Simulation summary

hexagonal BaZnSi (space group P6₃/mmc, #194) by HSE06 => net moment 0.00 μB/atom
cubic MoZn₇ (space group Fm3̄m, #225) by r2SCAN => net moment 0.00 μB/atom